Calculated properties

Q: What does r²SCAN+U give for 21R-Ba₇Ca₂Mn₅O₂₀?
A: The shear modulus is 48 GPa and the Young's modulus is 123 GPa.

Q: What does r2SCAN meta-GGA give for VCrIr2 in P4/mmm?
A: The shear modulus is 145 GPa and the Young's modulus is 368 GPa.

Task: estimate the r2SCAN meta-GGA result for Ti3Nb2Ge3 in P63/mcm.
Answer: shear modulus 67 GPa and Young's modulus 175 GPa

Task: estimate the r2SCAN meta-GGA result for AlPb₂Ti₅ in I4/mcm.
Answer: shear modulus 63 GPa and Young's modulus 157 GPa

Q: What does r2SCAN meta-GGA give for CsGeS₄Sm in P2₁2₁2₁?
A: The shear modulus is 13 GPa and the Young's modulus is 32 GPa.

Q: What does r2SCAN meta-GGA give for SrLaGa4 in P6/mmm?
A: The shear modulus is 46 GPa and the Young's modulus is 110 GPa.

Task: estimate the r2SCAN meta-GGA result for α-cesium molybdate in Pnma.
Answer: shear modulus 8 GPa and Young's modulus 21 GPa

Task: estimate the r2SCAN meta-GGA result for AlIr₂Sc in Fm3̄m.
Answer: shear modulus 121 GPa and Young's modulus 305 GPa

Q: What does r²SCAN+U give for BiNi₂O₆Pb in R3?
A: The shear modulus is 65 GPa and the Young's modulus is 168 GPa.

Q: What does r2SCAN meta-GGA give for lacunar spinel AlMo₄S₈ in F4̄3m?
A: The shear modulus is 55 GPa and the Young's modulus is 138 GPa.

Q: What does r2SCAN meta-GGA give for PrAgZnAs2 in P3m1?
A: The shear modulus is 21 GPa and the Young's modulus is 58 GPa.

Q: What does r²SCAN+rVV10 give for Ti6ON5 in C2/m?
A: The shear modulus is 179 GPa and the Young's modulus is 444 GPa.

Q: What does r²SCAN+rVV10 give for Mo3Te4 in R-3?
A: The shear modulus is 16 GPa and the Young's modulus is 42 GPa.

Q: What does r2SCAN meta-GGA give for Ag₂BiTb₅ in I4/mcm?
A: The shear modulus is 22 GPa and the Young's modulus is 60 GPa.

Q: What does r2SCAN meta-GGA give for O₁₀Sr₄Zr₃ in Pbca?
A: The shear modulus is 73 GPa and the Young's modulus is 187 GPa.

Q: What does r²SCAN+rVV10 give for tin diselenide (SnSe₂) in I4̄2d?
A: The shear modulus is 11 GPa and the Young's modulus is 28 GPa.

Q: What does r²SCAN+rVV10 give for Hg₈MnSe₁₂Zn₃ in P1?
A: The shear modulus is 16 GPa and the Young's modulus is 44 GPa.

Task: estimate the r²SCAN+rVV10 result for germanium ditelluride (GeTe₂) in P2₁/c.
Answer: shear modulus 8 GPa and Young's modulus 19 GPa

Task: estimate the r2SCAN meta-GGA result for CrV₂W in Fm3̄m.
Answer: shear modulus 92 GPa and Young's modulus 232 GPa

Q: What does r²SCAN+D4 give for Bi3TeS2 in P-3m1?
A: The shear modulus is 17 GPa and the Young's modulus is 43 GPa.

Q: What does r2SCAN meta-GGA give for NiPm₂ in C2/m?
A: The shear modulus is 20 GPa and the Young's modulus is 52 GPa.

Task: estimate the r2SCAN meta-GGA result for Ni2Pt5Si in Pbam.
Answer: shear modulus 75 GPa and Young's modulus 203 GPa

Task: estimate the r2SCAN meta-GGA result for GaMn in P2₁.
Answer: shear modulus 28 GPa and Young's modulus 75 GPa

Task: estimate the r2SCAN meta-GGA result for GeSiO4 in P3121.
Answer: shear modulus 35 GPa and Young's modulus 83 GPa